{"compound": "initially bare Au(100), after adsorbing 11.9 I per nm²", "system": "1.34 nm² cell", "method": "r2SCAN+rVV10", "remark": "a lower structure may exist; a rebuilt layer, which a real surface needn't reach; from a provisional projection", "mean ICOHP per I-Au bond, added I with 2 Au neighbors [eV]": -1.65, "mean BO(I–Au) by ICOBI, added I bonded to 2 Au": 0.32}